Computed values

Within r2SCAN+SOC, SnCuAg2S4 [I-4] is found to have a density of electronic states g(E) within roughly 0.2 eV on either side of the Fermi level of 0.659 states/eV per atom.

Within DFT-LDA, AlAuS2 [R-3m] is found to have a me* of 0.30 m₀.

Within r²SCAN, BiCaLi [P63mc] is found to have a calculated energy gap of 1.38 eV.

Within r²SCAN, Mn2ZrB4 [Imm2] is found to have a density of 5.944 g cm⁻³, a mean nearest-neighbour distance of 1.970 Å, a unit-cell parameter a of 3.033 Å, a lattice constant b of 3.173 Å, a lattice parameter c of 14.19 Å and a mean Zr–neighbor distance (6 nearest neighbors) of 2.453 Å.